Computed values

## H loss from SiH₃Cl* to give SiH₂Cl* and H* on the Si-terminated (210) facet of HfSi (axis convention b < c < a)
rev-vdW-DF2 results
remark: not checked against measurements
ΔE of reaction with adsorbates at infinite separation: 0.01 eV

## clean RuAl(110), surface Ru atom (bonded to 6 Al and 4 Ru, and to F of the adsorbate; level with the adsorbate-free surface's top heavy atom) beside reacted ClF3 (split into Cl (on Al and Ru), F (on Al and Ru) and 2 × F (on Al)), coverage 1.00 per nm²
r2SCAN ΔSCF on r2SCAN+rVV10 geometries results
remark: its lab check passed, but had no case like this; its calibration, in a metal, may not carry over; other products may be lower
binding energy of the Ru 3d5/2 photoemission line (zero at the Fermi level, calibrated using one measured line): 278.47 eV

## Si(OSiH₃)₂(OCH₃)–OSiH₃ + H2O (aqueous Si–O cleavage, SiO₂ cluster model), 3 further explicit waters, in pure water, associative path
PBE0-D3(BJ)/SMD//B3LYP-D4 results
remark: this method missed its lab check
Gibbs free energy of the reactant complex relative to the separated reactants at 25 °C: 18.4 kJ/mol
Gibbs free energy of the first transition state (Si-O bond formation) relative to the separated reactants at 25 °C: 63.5 kJ/mol
ΔG for forming the first intermediate, an adduct, from the separate reactants at 25 °C: 59.7 kJ/mol
ΔG of the second intermediate vs. separated reactants (adduct, 25 °C): 82.9 kJ/mol
G_rel of the 3rd intermediate (adduct, T = 25 °C, zero at isolated reactants): 75.5 kJ/mol
free energy ΔG of the fourth reaction intermediate referenced to infinitely separated reactants (adduct, 25 °C): 74.7 kJ/mol

## C11b moly disilicide, r2SCAN structure
r2SCAN + SOC + Boltzmann transport with a constant relaxation time results
remark: the same calculation in r2SCAN missed its lab check on Hall coefficients for a constant mean free path
ordinary RH at 295 K (H ∥ a, low-field limit, negative if electron-like): -7.94 ×10⁻¹⁰ m³/C
weak-field ordinary Hall constant at 295 K for a c-axis field (positive if hole-like): 55.0 ×10⁻¹⁰ m³/C
ordinary RH at 295 K (low-field limit, directional average, negative if electron-like): 13.1 ×10⁻¹⁰ m³/C

## gas-phase ion-pair formation e⁻ + Rh(acac)(cod) → Rh(acac)⁻ + cod⁺ + e⁻, acac: acetylacetonato, cod: 1,5-cyclooctadiene
PBE0-D3(BJ)//ωB97X-D3(BJ) results
remark: not checked against measurements; the double hybrid and the other functionals disagree; a ground state's spin is unsure
thermochemical reaction threshold ΔE(0 K): 11.53 eV

## amorphous In-Ga mixed oxide with a molar In-to-Ga ratio of 1:1, O atom (bonded to 2 In and 1 Ga; 2.65 Å from the defect) at an O vacancy (charge +2; the missing O was bonded to 3 In and 1 Ga; nearest metals In at 2.2 Å, Ga at 2.3 Å, In at 2.5 Å, In at 2.6 Å and Ga at 3.8 Å)
LAK on r2SCAN geometries results
remark: such values missed their lab check; a learned potential made the glass
¹⁷O quadrupolar coupling constant C_Q: 5.95 MHz

## Al(CH3)ClF adsorbed on Al-terminated γ-TiAl(110)
detailed balance with unit sticking on rev-vdW-DF2 results
remark: this method missed its lab check on binding energies
log10 of the desorption rate constant in s⁻¹ at 200 °C: -1.0
log10 of the desorption rate constant in s⁻¹ at 300 °C: 2.2
log10 of the desorption rate constant in s⁻¹ at 400 °C: 4.4

## carbon (Fd3̄m), in compression along [100], other stresses relaxed
r2SCAN results
transverse strain ε⊥ orthogonal to [010] and the load under an applied compressive strain of 24%: 7.3 %
transverse strain ε⊥ orthogonal to [010] and the load under an applied compressive strain of 26%: 8.6 %
transverse strain ε⊥ orthogonal to [010] and the load under an applied compressive strain of 28%: 10.0 %
transverse strain ε⊥ orthogonal to [010] and the load under an applied compressive strain of 30%: 11.5 %

## the reaction CH3CNCH2* → CH2CNCH2* + H* on Al-terminated θ-CuAl2(001)
harmonic transition-state theory on optB88-vdW//rev-vdW-DF2 results
remark: the same calculation in rev-vdW-DF2 missed its lab check on barriers
log10(k1/s⁻¹), forward step, T = 200 °C: 2.9
log10(k1/s⁻¹), forward step, T = 300 °C: 4.5
log10(k1/s⁻¹), forward step, T = 400 °C: 5.7

## amorphous Si₂N₂O with surface coverages of 1.7 nm⁻² for NH₂, 3.4 nm⁻² for OH and 3.4 nm⁻² for NH, SiH4 adsorbed, 1.18 nm² cell, gas at 10 Pa
transition-state theory on ωB97M-V//r2SCAN+rVV10 results
remark: not checked against measurements; one patch of a glass that a learned potential made; the slab has a lower form
log10 of the equilibrium fractional coverage by the intact molecule at 250 °C, ignoring reactions: -7.5

## Gd-substituted wurtzite AlN (41.7% cation-site substitution), stress-free, one quasi-random Al28Gd20N48 cell
PBEsol results
remark: not checked against measurements
unit-cell edge length a: 3.420 Å
lattice parameter c: 5.277 Å

## amorphous oxide with a metal composition of In:Ga:Zn = 1:2:1, H atom (of a hydroxyl; nearest O at 0.981 and 1.87 Å; its O has Ga at 1.92 Å (which has 4 O), Ga at 1.99 Å (5 O)) at interstitial H (charge +1; as a hydroxyl; nearest metals Ga at 2.4 Å, Ga at 2.4 Å, Ga at 2.7 Å, Ga at 2.8 Å and Ga at 3.2 Å)
LAK on r2SCAN geometries results
remark: such values missed their lab check, which had only other elements; a learned potential made the glass; includes a lasting rearrangement of the glass
²H quadrupolar coupling constant (C_Q): 0.241 MHz
electric-field-gradient (EFG) asymmetry η: 0.10

## substitution step from [Ru(HO₂)(OH)₃(H₂O)₂] + H₂O₂ to [Ru(HO₂)₂(OH)₂(H₂O)₂] + H₂O in water, ligand, in any protonation state: peroxide
r2SCAN-D4/SMD//B3LYP-D4 with no outer waters results
remark: not checked against measurements, and ωB97M-V/SMD's mean absolute error on binding constants is 8.1 log units
decadic logarithm of Keq at 25 °C: 5.5

## MeCHO adsorbed on bare θ-TaN(0001), ending in Ta, coverage 1.12 per nm², intact
r2SCAN+rVV10 results
remark: the surface is metastable, as it has a lower form
surface preparation energy (distortion to the adsorption geometry): 0.16 eV
energy cost of distorting the adsorbate from its free geometry to its adsorbed geometry: 2.94 eV
adsorbate-surface interaction energy E_int at the adsorbed geometry: -6.47 eV
nonlocal correlation contribution to the adsorption energy (dispersion): -0.35 eV

## C54 TiSi2(001) / 7.7 Cl atoms per nm² / bcc Mo(110) junction, listed from the bottom up, matched at 4:11 surface cells, strained by up to 2%, each crystal's close-packed rows turned from the last one's by 13°, with a the shortest axis and c the longest
r2SCAN results
remark: an idealized interface; a lower structure may exist
average Bader charge per Cl atom in the interlayer: -0.70 e
minimum Cl-Si distance: 2.88 Å
minimum Cl-Ti distance: 2.29 Å
minimum Cl-Mo distance: 2.40 Å

## MoOCl₄ on NH-precovered Mo(110) (10.7 NH/nm²), 1.12 nm² cell
rev-vdW-DF2 results
remark: the layer rearranges into a higher form than its reference, and a lower one may exist
sum of net atomic Bader charges over the adsorbate: -1.84 e
work-function difference between the surface with and without the adsorbate: 2.08 eV
upper end of the adsorbate's harmonic vibrational spectrum: 528 cm⁻¹

## extra Sn atom in amorphous sp²-bonded BN, charge +1, mean over cells
DD-PBE0 on r2SCAN geometries results
remark: not checked against measurements; the glass is a bond-switching model; a lower path may be missing; may be too low, as a lower state was found; charge or spin leaves the guest in some cells
migration barrier over 10 Å from the lowest-energy site: 3.23 eV

## polar orthorhombic (Pca21) Hf0.5Zr0.5O2 with La on 12.5% of the cation sites, Ce on 6.25% of the cation sites and compensating vacancies on 3.12% of the O sites, stress-free, one quasi-random Hf13Zr13La4Ce2O62 cell, single domain, axis 1 the long one and 3 along the polarization as counted from fluorite
LDA results
remark: not checked against measurements; the polar phase is strongly distorted
piezoelectric charge constant d33: -1.4 pm/V
piezoelectric charge constant d31: 0.4 pm/V
piezoelectric charge constant d32: -1.1 pm/V
piezoelectric charge constant d15: 2.8 pm/V
piezoelectric charge constant d24: 6.9 pm/V
clamped-film piezoelectric coefficient d33,f along c: -1.73 pm/V

## bare a-InGaZnO₄ surface, surface O atom (bonded to Ga and In, and to Al of the adsorbate; 0.2 Å below the adsorbate-free surface's top heavy atom) beside reacted AlMe3 (split into C2H6Al (on O and Zn) and CH3 (on In)), coverage 0.86 per nm²
HSE06 ΔSCF on r2SCAN+rVV10 geometries results
remark: its lab check passed, but had no case like this; one small patch, and a learned potential made the glass; other products may be lower
O 1s BE (vs. E_vac of the adsorbate-free surface, one-point calibration to experiment): 536.74 eV
O 1s CLS relative to the substrate component: 0.70 eV

## Al₇GaN₈ (Cm), La substitutional on Al (LaAl), an ordered alloy, on the 2a site with 4 N neighbours at a mean 1.90 Å
DD-RSH-CAM results
remark: less sure for a partly filled d or f shell
transition level ε(+/2+) measured from the VBM: 0.32 eV
transition level ε(+/2+) measured down from the CBM: 5.67 eV
transition level ε(0/+) measured from the VBM: 1.19 eV
transition level ε(0/+) measured down from the CBM: 4.79 eV

## gas-phase dissociative electron attachment e⁻ + InMe(OSiMe3) → InMe⁻ + OSiMe3
PBE0-D3(BJ)//ωB97X-D3(BJ) results
remark: not checked against measurements
thermochemical reaction threshold ΔE(0 K): 2.38 eV

## HfO₂:(V,N) in the polar Pca2₁ phase, 6.25% cation-site V and 3.12% anion-site N, stress-free, one quasi-random Hf30V2O62N2 cell
HSE06 on r2SCAN+rVV10 geometries results
remark: not checked against measurements
computed energy gap (counting any defect levels): 3.69 eV

## an isolated pair of neutral Li and C atoms, lowest electronic state found, head-on collision, by centre-of-mass energy
scalar-relativistic CCSD(T) results
remark: not checked against measurements
distance of closest approach at 1 eV: 1.276 Å
distance of closest approach at 3 eV: 1.180 Å
distance of closest approach at 10 eV: 0.925 Å
distance of closest approach at 30 eV: 0.642 Å
distance of closest approach at 100 eV: 0.4197 Å
distance of closest approach at 300 eV: 0.2666 Å

## HfO₂:Y,F (Pbcn, Y cation fraction 3.12%, F anion fraction 1.56%), stress-free, one quasi-random Hf31YO63F cell
PBEsol results
remark: not checked against measurements
pseudocubic short-axis length: 4.918 Å
second-longest pseudocubic lattice parameter: 5.210 Å
longest pseudocubic lattice constant: 5.716 Å